Simulation summary

tetragonal zirconium boride Zr$_{3}$B$_{2}$ (#127)
functional: DFT-HSE06
ΔH$_{f}$: -0.47 eV per atom